DFT results

orthorhombic Cu₂SnSeS₂ (310) (space group Cmc2₁) / DFT (r2SCAN) / surface formation energy: 0.34 J/m^2
hexagonal SrPd₃Cu₂ (303̄1) (space group P6/mmm) / r2SCAN+rVV10 / surface formation energy: 1.60 J/m^2
orthorhombic InSnBi (302) (space group Pnma) / r2SCAN+rVV10 / surface formation energy: 0.48 J/m^2
monoclinic Cu₂As₂O₇ (110) (space group C2/c) / DFT (r2SCAN) / surface formation energy: 0.54 J/m^2